Computed values

TASK gives Fr3RbAu4 (Pmmm) a harmonic mean of the directional hole effective masses of 0.375 mₑ. hybrid DFT (HSE06) predicts that BiCuSn (R-3m) (1.5 GPa) has a calculated E_g of 0.00 eV. hybrid DFT (HSE06) predicts that BaCl4Sn (P4/mmm) has a calculated E_g of 3.50 eV. sX-LDA predicts that CaNO2Ta (I4/mcm) has a calculated E_g of 1.92 eV. Experiment gives CaNO2Ta (perovskite, Pnma) a band gap of 2.4 eV.